We ran hybrid DFT (HSE06) on Ba$_{5}$Ag (1 0 1) (P4/mmm) (8.1 Å slab) and found that its density of states within about 0.2 eV of the Fermi energy is 1.558 states/eV per atom.
We ran DFT (PBEsol) on neutral $\mathrm{V_{Zn}}$ (site 1 of 3) in La$_{2}$RhAu$_{3}$Zn$_{4}$ (P$\bar{4}$m2) (30-atom host supercell) and found that its density of states within about 0.4 eV of the Fermi energy is 0.599 states/eV per atom.
We ran DFT (r2SCAN) on $\mathrm{Cu_{Au}}$ in BaAu$_{2}$Sn (R$\bar{3}$m) (substitution level 1/16) and found that its energy of substitution is 0.7 eV.
When Ca$_{2}$MgRh$_{3}$ (P6$_{3}$/mmc) is calculated with DFT (r2SCAN), the cell length a is 5.525 angstrom, the c is 8.399 angstrom, the crystallographic density D$_{x}$ is 6.181 g/cm³, the average nearest-neighbour interatomic distance is 2.793 angstrom and the minimum atomic pair distance r$_{min}$ is 2.661 angstrom.